DFT results

monoclinic PdPt₃Si₄ (space group Pm), neutral N interstitial (Nᵢ), 32-atom cell, from the pure elements | r²SCAN | defect formation enthalpy ΔH_f: 1.1 eV
GeSb₂Se₂Te₂, two-dimensional structure | HSEsol (remark: doubtful) | VBM depth below vacuum: 6.3 eV
hexagonal TlMo₃Te₃ (space group P6₃/m), Cd incorporated on the Tl sublattice (Cd_{Tl}), 1 in 4 | PBE (remark: doubtful: it includes the strain energy of another functional's geometry) | substitution energy: 0.7 eV
Cu, film with its surfaces parallel to the (111) planes, about 8 Å thick, with Pd for the outermost Cu | LDA (VWN) | near-Fermi-level density of states (DOS, window half-width ≈ 0.2 eV): 0.435 states/eV per atom
orthorhombic PbSn₃Ge₂Si₂ (space group Fmm2) | r²SCAN+SOC (remark: doubtful: it includes the strain energy of another functional's geometry) | mixing energy relative to Sn₂GeSi and Pb₂GeSi in the Pmm2 structure: 10.74 meV atom⁻¹
trigonal Cd₃SSe₂ (space group P3̄m1) | revPBE+D3(BJ) (remark: doubtful) | near-Fermi-level density of states (DOS, window half-width ≈ 0.4 eV): 0.120 states/eV per atom
tetragonal ordered Sc₀.₆Ga₀.₄N (space group I4/mmm), (110) surface plane, 6.6 Å film | PBEsol | electron affinity (EA): 3.2 eV
hexagonal MoZrS₄ (space group P6̄m2) | PBE+D3(BJ) (remark: doubtful) | near-Fermi-level density of states (DOS, window half-width ≈ 0.4 eV): 0.188 states/eV per atom